Simulation summary

Task: estimate the transition-state theory on HSE06-D3(BJ)//r2SCAN+rVV10 result for (cyclopentadienyl)tris(dimethylamido)zirconium adsorbed on a-SiO2 with a surface OH coverage of 4.1 per nm² (1.45 nm² surface unit cell) (remark: not checked against measurements; one patch of a glass that a learned potential made; the slab has a lower form).
Answer: activation energy of non-dissociative desorption at 250 °C (Arrhenius) 1.31 eV, log10(k_des/s⁻¹) for molecular desorption at 150 °C 5.8, log10(k_des/s⁻¹) for molecular desorption at 250 °C 8.8, log10(k_des/s⁻¹) for molecular desorption at 350 °C 10.8 and log10(k_des/s⁻¹) for molecular desorption at 450 °C 12.3